{"formula": "Ru₂InSb₅", "sg": "C2/m, monoclinic", "xc": "r2SCAN+rVV10", "enthalpy of formation [eV atom⁻¹]": -0.02}
{"formula": "HfSi₂N₄", "sg": "Pnma, orthorhombic", "xc": "r2SCAN meta-GGA", "cell volume per atom [Å3/atom]": 11.8}
{"formula": "DyV₂O₄", "sg": "I4₁md, tetragonal", "xc": "r2SCAN+U", "volumetric mass density [g/cc]": 6.37, "ΔE vs. competing phases [meV/atom]": 107}
{"formula": "Mn₃Ru₃GaGe", "sg": "P-6m2, hexagonal", "xc": "r2SCAN meta-GGA", "enthalpy of formation [eV atom⁻¹]": -0.12}
{"formula": "Ag₁₀Cu₈Mg₂O₁₅", "sg": "I4₁/a, tetragonal", "xc": "r2SCAN+rVV10", "K0 [GPa]": 125}
{"formula": "Cr₃ZnN(210)", "sg": "P-4m2, tetragonal", "xc": "r2SCAN meta-GGA", "surface energy per unit area [J m⁻²]": 2.06}
{"formula": "MnPdAl", "sg": "P6₃/mmc, hexagonal", "case": "double counting: fixed, kelvin: 600", "xc": "PBEsol+DMFT at 600 K with a fixed double counting, paramagnetic", "calculated paramagnetic-phase band gap from dynamical mean-field theory [eV]": 0.0, "largest long-lived local moment along one axis in paramagnetic DMFT [μB]": 3.70, "maximum DMFT instantaneous local moment √⟨m_z²⟩ [μB]": 3.78}
{"formula": "FeOsO4", "sg": "Cmmm", "xc": "HSE06 hybrid DFT", "calculated electronic band gap [eV]": 0.27}
{"formula": "NiBTe3", "sg": "R-3", "xc": "r2SCAN meta-GGA", "net magnetization [Bohr magnetons per atom]": 0.00}
{"formula": "CoGa₂O₅", "sg": "R-3m, rhombohedral", "xc": "r2SCAN+U", "net magnetization [Bohr magnetons per atom]": 0.00}
{"formula": "AlHfBO₅", "sg": "P2₁/c, monoclinic", "xc": "r2SCAN meta-GGA", "volumetric mass density [g/cc]": 5.93, "ΔE vs. competing phases [meV/atom]": 72, "cohesive energy (E_coh) [eV atom⁻¹]": 7.00}
{"formula": "ScHfSi", "sg": "Pmc2₁, orthorhombic", "xc": "r2SCAN meta-GGA", "volumetric mass density [g/cc]": 7.16, "ΔE vs. competing phases [meV/atom]": 121, "cohesive energy (E_coh) [eV atom⁻¹]": 5.65, "electronic DOS g(EF) [per eV per atom]": 0.74}
{"formula": "Y7Zn2H10", "sg": "I4/mmm", "case": "(105) surface", "xc": "DFT (PBEsol)", "surface energy per unit area [J m⁻²]": 1.18}
{"formula": "Cu₂Co₃O₅", "sg": "Pc, monoclinic", "xc": "r2SCAN+U", "net magnetization [Bohr magnetons per atom]": 0.00}
{"formula": "ScRuSn₂", "sg": "Cmcm, orthorhombic", "xc": "r2SCAN meta-GGA", "cell volume per atom [Å3/atom]": 23.8}
{"formula": "Cu₂GaGe", "sg": "P-3m1, trigonal", "xc": "r2SCAN meta-GGA", "enthalpy of formation [eV atom⁻¹]": -0.03}